Calculated properties

[DFT-r2SCAN] hexagonal vanadium nitride (VN) in P-6m2, migration of the Ag interstitial: QTAIM charge of Ag in the ground-state configuration = 0.35 e, magnetic moment of Ag in the lowest-energy state = 0 Bohr magnetons, defect relaxation volume in the ground state = 24.6 Å^3, nearest silver-nitrogen separation in the lowest-energy state = 1.98 Å, nearest silver-vanadium separation in the lowest-energy state = 2.18 Å